With DFT-PBEsol, we obtain for the band of the Si-O stretch of O bonded to Ru and Si (one mode per cell) at the reacting site after the step O-Ru(C5H5)(CO)2* + H2O → O-Ru(OH)(CO)2* + CpH (earlier: RuCpEt(CO)2 binds at O-H and loses Et as C2H6) on hydroxylated (101) face of α-cristobalite SiO2 with 4.9 OH nm⁻² present as single silanols (cell covering 1.6 square nanometres) (remark: not checked against measurements; the product may have lower forms) an IIR per cell (E ⊥ surface) of 140 km/mol. Calculations on the band of the bend of SiH bonded to B, C and two Si (the higher in wavenumber of 2 such; one mode per cell) at the reacting site after the step BH3(g) → BH2* + H* (at the two atoms of one dimer (bare Si and bare C)) on clean, 2×1-reconstructed (001) face of silicon (cell covering 2.4 square nanometres) with r2SCAN+rVV10 (remark: not checked against measurements; the product may have lower forms) yield an IIR per cell (E ⊥ surface) of 0.2 km/mol. With HSE06-D3(BJ), we obtain for the band of the N-H stretch of weakly hydrogen-bonded NH bonded to Ru and Si (one mode per cell) at the reacting site after the step N-H* + RuCp2 → N-Ru(C5H5)* + CpH on β-Si3N4(0001) with NH2 and NH coverages of 6.0 and 6.0 nm⁻² (cell covering 1.5 square nanometres) (remark: not checked against measurements; the product may have lower forms) an IIR per cell (E ⊥ surface) of 2.5 km/mol.